Computed values

formula  symmetry  functional  result
CsLaMnS$_3$  Cmcm  DFT-r2SCAN  antiferromagnetic ordering temperature 35 K; MFA critical temperature T$_c$ 175 K; θ$_{CW}$ -236 K; total magnon bandwidth W$_{mag}$ 22 meV; maximum magnon velocity 14 km s⁻¹; lowest magnon velocity 0.80 km s⁻¹
Tl$_3$MgCd$_2$F$_9$  P$\bar{3}$m1  DFT-r2SCAN  energy offset between the first and second valence bands 0.00 eV
La$_3$Pt$_8$Sn$_3$  C2/m  DFT-r2SCAN  E$_{form}$ -1.0 eV atom⁻¹
ordered Hf$_{0.5}$Zr$_{0.5}$Ni$_3$  P6$_3$/mmc  DFT-r2SCAN  lightness in the CIE L*a*b* color space 83; a* value -1; b* value -2; C* 3
Cu$_3$ZnF$_7$  R3m  DFT-r2SCAN  V/N 14 Å³ per atom
Ca$_2$RhB$_{10}$  Pbam  DFT-r2SCAN  mean net atomic charge of Ca from Bader analysis 1.52 e; mean net atomic charge of Rh from Bader analysis -0.34 e; mean net atomic charge of B from Bader analysis -0.27 e
Yb2O2(CN2)  P-3m1  DFT-r2SCAN  effective hole mass parallel to the ab plane 2.0 mₑ; c-axis hole mass m$_h$,c 7.1 mₑ
Y3Ir2Au  P4/mmm  DFT-r2SCAN  plasma frequency ω$_p$ 4.88 eV; Fermi velocity v$_F$ (rms) 6.85 ×10⁵ m/s; ρλ 15.1 ×10⁻¹⁶ Ω m²; smallest principal plasma frequency 4.71 eV; plasma frequency along the direction where it is highest 5.19 eV; ρ$_{0λ}$ along the best axis 14.0 ×10⁻¹⁶ Ω m²
Sr$_2$MgF$_6$  P2$_1$/c  DFT-r2SCAN  V/N 15 Å³ per atom
ScMgZn3  Cmcm  DFT-r2SCAN  principal component of the electric field gradient at the scandium site -2.24 ×10²¹ V/m²; Sc quadrupolar asymmetry parameter η$_Q$ 0.28; size of the Sc NMR quadrupolar coupling C$_Q$ 11.9 MHz; highest Sc NQR frequency 2.54 MHz; principal component of the electric field gradient at the magnesium site -0.47 ×10²¹ V/m²; Mg quadrupolar asymmetry parameter η$_Q$ 0.14
C16H14N4NiO6S4  P-1  r²SCAN+rVV10 shifted to the HSE06 gap  refractive index for 589 nm light polarised at an angle of 12° to the a-axis 1.67; principal refractive index at 589 nm (axis inclined 22° to c) 1.99; n (λ = 589 nm, E at 22° to b) 2.55
TlZn(SO$_4$)Cl  P2$_1$/c  DFT-r2SCAN  m$_e$* (DOS) 0.96 mₑ; electron effective density of states (Nc) at room temperature 2.4e+19 cm⁻³; spacing of the two lowest CBs 0.20 eV; hole eff. mass 4.2 mₑ; density-of-states mass m$_d$* for holes 4.0 mₑ; effective density of states in the valence band at room temperature 2e+20 cm⁻³